Calculated properties

non-crystalline InGaZnO4, In atom (with a share of the trapped electrons; neighbours O at 2.13, 2.15 and 2.18 Å; nearest metal Ga at 2.95 Å; 4.61 Å from the defect) at interstitial H (charge -1; as a hydroxyl; nearest metals Ga at 2.2 Å, Ga at 2.5 Å, Ga at 2.7 Å, Zn at 2.8 Å and In at 3.0 Å) by HSE06 on r2SCAN geometries (remark: such values missed their lab check, which had only other elements; a learned potential made the glass; metals trap two of the electrons, and in HSE06 such forms are almost never as stable as charge +1; includes a lasting rearrangement of the glass) => C_Q(¹¹⁵In) 321 MHz, electric field gradient asymmetry parameter 0.82